Nb4Au intermetallic [C2/m, No. 12], (001) surface, 10.8 Å thick; hybrid DFT (HSE06); density of states within about 0.2 eV of the Fermi energy 0.781 states/eV per atom